Simulation summary

Formula, Space group, System, experimental value, Functional, Remark, Result
trigonal SnGeSi, #156, "neutral silicon vacancy (next to 3 Ge and 1 Sn), periodic cell with 24 atoms", -, r²SCAN, -, mean radial displacement of the defect's first coordination shell (positive outward) -0.037 Å; maximum host-atom displacement 0.519 Å
GaAl2As2P, Cm, "(010) surface, 8.0 Å film", -, HSE06@PBE, -, calculated bandgap 1.9 eV
tetragonal FeCo2Ni, #123, "iron-site aluminum, x_Al = 25%", -, GGA-PBEsol, -, DOS near EF (about ±0.4 eV) 1.054 states/eV per atom; spin polarization ratio near the Fermi energy -43.61 %; total spin magnetic moment of the cell 20.92 μ_B; largest single-site spin moment (m_max) 2.494 μ_B
trigonal Zn3S2Se, #156, "sulfur-site arsenic (site 2 of 2), 1 in every 8 substituted", -, GGA-PBEsol, -, cell parameter a 3.849 Å; cell parameter along the c axis 9.551 Å; mean distance between the dopant and its 4 nearest neighbours 2.389 Å; per-atom volume change ΔV/V0 1.073 %
galena (PbS), #225, "(110)-oriented surface, 8.5 Å thick film", -, DFT-LDA, -, γ_surf 0.4 J/m²
orthorhombic LiAuCu, #74, "lithium-site aluminum, x_Al = 25%", -, GGA-PBE, -, DOS near EF (about ±0.4 eV) 0.330 states/eV per atom
rhombohedral PbSnO2, #160, "(11-20)-oriented surface, 5.7 Å thick film", -, GGA-PBEsol, -, IP 4.4 eV
trigonal Ge7Si, #156, -, -, PBE0, -, calculated largest eigenvalue gap in the neighborhood of the Fermi level 1.258 eV; calculated energy gap between occupied and unoccupied states 1.258 eV
vacancy-ordered double perovskite Cs2TeCl6, -, "(111)-oriented surface, 12.1 Å thick film", -, r²SCAN, -, IP 6.2 eV
Na2HCl, -, "(11-20) film, about 7 Å thick ({110} on the underlying cubic axes), with I for the outermost Cl", -, SCAN, -, IP 5.5 eV
alpha-Al2O3, #167, "(0001)-oriented surface, 10.8 Å thick film", -, HSE06@PBE, -, IP 7.9 eV
tetragonal K2PtH4, #139, "(100)-oriented surface, 8.5 Å thick film", -, GGA-PBEsol, -, electron affinity (EA) 2.3 eV
rhombohedral FePd, #166, "(11-20)-oriented surface, 6.7 Å thick film", -, EAM (force field), -, γ_surf 1.8 J/m²
monoclinic CoCuTe4, #14, -, -, vdW-DF, doubtful: it includes the strain energy of another functional's geometry, ΔEf 0.2 eV/atom
rhombohedral GaAlPSb, #160, -, -, PET-OMat-S (machine-learned potential), -, ΔEf -0.2 eV/atom
orthorhombic Y2TaNbO8, #71, -, -, DFT-LDA, doubtful: it includes the strain energy of another functional's geometry, ΔEf -3.5 eV/atom
monoclinic Hf3ZrSe8, #12, -, -, r2SCAN+rVV10, -, calculated bandgap 0.7 eV
alpha-LiGaO2, -, "oxygen-site fluorine, 1 in every 14 substituted", -, SevenNet-l3i5 (machine-learned potential), -, substitution energy E_sub 0.1 eV
HfPtS2Se2, Pm, -, -, HSE06@PBE, -, calculated smallest direct gap 1.409 eV
trigonal AuCuSn2, #164, "(10-10)-oriented surface, 11.0 Å thick film", -, WC, -, γ_surf 1.0 J/m²
PtSeS, -, 2D sheet, -, LAK, -, IP 6.3 eV
YBiO2Cl2, -, 2D sheet, -, RPBE, -, electron affinity (EA) 2.9 eV
hexagonal PbTe, #194, "(010)-oriented surface, 11.6 Å thick film", "bulk PbTe (phase not stated): band gap = 0.3 eV (298 K, from conductivity slope or optical absorption edge, not stated which)", r²SCAN, -, calculated bandgap 0.7 eV
beta-FeB, #62, "(001)-oriented surface, 4.0 Å thick film", -, GGA-PBE, -, γ_surf 2.7 J/m²
HfPd2, I4/mmm, "Pt substituting for Pd, 1 in 18", -, GGA-PBE, -, substitution energy E_sub -0.5 eV
monoclinic Bi2Sb2Se3Te3, #12, "2D sheet, thickness of 2 layers", -, r2SCAN+D4, -, IP 5.1 eV
tetragonal HfTa2C3, #139, "neutral tantalum antisite on the hafnium site, periodic cell with 30 atoms", -, r²SCAN, -, DOS near EF (about ±0.4 eV) 0.283 states/eV per atom
trigonal HgSe, #154, "(10-10)-oriented surface, 8.7 Å thick film", HgSe (F-43m): ionisation energy = 5.8 eV (photoelectric threshold), GGA-PBEsol, -, IP 5.6 eV
Eu2Cl3F, Pn-3m, -, -, GGA-PBEsol, -, largest single-site spin moment (m_max) 6.683 μ_B
orthorhombic Au3In, #59, -, -, r²SCAN, -, DOS near EF (about ±0.4 eV) 0.292 states/eV per atom
monoclinic Si2GeO6, #5, -, -, GGA-PBEsol, -, electron effective mass m* 0.52 m₀
SnGeO4, Cmmm, "(010) surface, 13.3 Å film", -, GGA-PBE, -, calculated bandgap 0.8 eV